Calculated properties

Y6SiAs2Se3 (C2/m), neutral Se vacancy (site 2 of 2), 36-atom cell, from the pure elements by PBEsol → defect formation energy 4.27 eV
PtLa<sub>3</sub>Si<sub>3</sub> (P-1), V<sub>Si</sub><sup>0</sup> (next to 2 Si), 28-atom cell, from the pure elements by PET-MAD-S 1.6 (machine-learned potential) → defect formation energy 1.93 eV
Al<sub>6</sub>Cu<sub>6</sub>Ti (C2/m), Cu<sub>Al</sub><sup>0</sup> (site 1 of 3), 26-atom cell, from the pure elements by r2SCAN → defect formation energy 0.70 eV
Zr6FeGa2 (P-62m), neutral N interstitial, 27-atom cell, from the pure elements by LDA (remark: doubtful: it includes the strain energy of another functional's geometry) → defect formation energy -3.47 eV
Ga2NAs (Pmc21), neutral Ga vacancy (site 1 of 2), 32-atom cell, from the pure elements by PET-OMat-S (machine-learned potential) → defect formation energy 2.33 eV
Tl<sub>2</sub>ScLaSe<sub>4</sub> (P2/m), V<sub>Sc</sub><sup>0</sup>, 32-atom cell, from the pure elements by OFR2 (remark: doubtful: it includes the strain energy of another functional's geometry) → defect formation energy 6.48 eV
calcium sulfate (I4<sub>1</sub>/a), O<sub>i</sub><sup>0</sup>, 24-atom cell, from the pure elements by r2SCAN → defect formation energy 2.53 eV
Ga<sub>4</sub>In<sub>4</sub>Se<sub>7</sub>Te (Pm), V<sub>In</sub><sup>0</sup> (site 3 of 4), 32-atom cell, from the pure elements by r2SCAN+D3(BJ)-ATM → defect formation energy 2.65 eV
Sn<sub>7</sub>SiGe<sub>8</sub> (P1), V<sub>Ge</sub><sup>0</sup> (site 6 of 8), 32-atom cell, from the pure elements by r2SCAN (remark: doubtful) → defect formation energy 2.27 eV
ZrFe4P2 (P42/mnm), neutral Fe vacancy, 28-atom cell, from the pure elements by MACE-MPA-0 (machine-learned potential) → defect formation energy 1.17 eV
LuSBr (Pmmn), H<sub>i</sub><sup>0</sup>, 24-atom cell, from the pure elements by PBEsol (remark: doubtful: it includes the strain energy of another functional's geometry) → defect formation energy 1.89 eV
CoNiPtSi₃ (R3m), neutral Si-site vacancy (next to 1 Co, 3 Ni, 3 Pt and 3 Si), supercell size: 24 atoms, reference: pure elements by LDA (remark: doubtful: it includes the strain energy of another functional's geometry) → defect formation energy 2.55 eV
Al<sub>2</sub>GaN<sub>2</sub>As (P3m1), V<sub>N</sub><sup>0</sup> (site 1 of 4), 48-atom cell, from the pure elements by r2SCAN → defect formation energy 2.76 eV
Ni<sub>6</sub>Fe<sub>5</sub>Si (C2/m), V<sub>Ni</sub><sup>0</sup> (next to 7 Fe, 4 Ni and 1 Si), 24-atom cell, from the pure elements by PBEsol → defect formation energy 2.08 eV
Ga<sub>2</sub>AuSe<sub>4</sub> (P-42m), V<sub>Se</sub><sup>0</sup>, 28-atom cell, from the pure elements by PET-MAD-S 1.6 (machine-learned potential) → defect formation energy 1.30 eV
Rh<sub>3</sub>Ti<sub>2</sub>Mg (P4/mmm), V<sub>Rh</sub><sup>0</sup> (next to 4 Mg, 6 Rh and 4 Ti), 24-atom cell, from the pure elements by SG4 → defect formation energy 2.39 eV